Computed values

TaNb3P4 (R-3m) by PBE (remark: doubtful: it includes the strain energy of another functional's geometry) -> energy of formation -0.60 eV per atom
orthorhombic Ti₂NbCo₈Cu intermetallic (Pmm2) by PBEsol -> energy of formation -0.21 eV per atom
Si5C3 (P-43m) by PET-OMat-S (machine-learned potential) -> energy of formation 0.14 eV per atom
tetragonal strontium hafnium titanium oxide Sr₃HfTiO₇ (I4mm) by PBEsol -> energy of formation -3.29 eV per atom
orthorhombic vanadium tungsten silicide VW₃Si₄ (Pmm2) by PET-OMAD-S (machine-learned potential) -> energy of formation -0.19 eV per atom
trigonal K₃ClI₂ (P3̄m1) by MACE-MPA-0 (machine-learned potential) -> energy of formation -1.76 eV per atom
orthorhombic silicon dioxide (C222₁) by SevenNet-0 (machine-learned potential) -> energy of formation -2.84 eV per atom [experiment: SiO2 (amorphous, vitreous): formation enthalpy = -903.49 kJ/mol (298 K)]
MgZnHgTe3 (C222) by PBEsol -> energy of formation -0.44 eV per atom
monoclinic Pd₂Ni₂GeSi₃ (Pm) by PW91 -> energy of formation -0.42 eV per atom
hexagonal B₄N₃Sb (P6̄m2) by LDA -> energy of formation 0.95 eV per atom
Nb3V2N5 (Amm2) by PET-OMat-S (machine-learned potential) -> energy of formation -1.12 eV per atom
tetragonal Cu₃In₄ intermetallic (I4/mmm) by r2SCAN -> energy of formation 0.05 eV per atom